With r²SCAN, we obtain for tungsten substituting for indium together with added hydrogen near the amorphous Al2O3/amorphous In3GaZn2O8 interface (6.5 Å into the amorphous In3GaZn2O8 from interface 1) (remark: one site in one model; not checked against measurements) a binding energy (positive if bound) relative to interstitial H 5.3 Å into the amorphous In3GaZn2O8 (Fermi level at the VBM of amorphous In3GaZn2O8) of -1.27 eV, a binding energy (positive if bound) relative to interstitial H 5.3 Å into the amorphous In3GaZn2O8 (Fermi level at mid-gap of amorphous In3GaZn2O8) of -1.27 eV and a binding energy (positive if bound) relative to interstitial H 5.3 Å into the amorphous In3GaZn2O8 (Fermi level at the CBM of amorphous In3GaZn2O8) of -1.27 eV.